{"compound": "CeCu₂Sn₂", "space_group": "I4/mmm", "method": "GGA-PBEsol", "energy of formation [eV per atom]": -0.3}
{"compound": "CsAlSe₂", "space_group": "C2/c", "method": "SCAN", "hole mass (harmonic mean over directions) [m_e]": 1.480}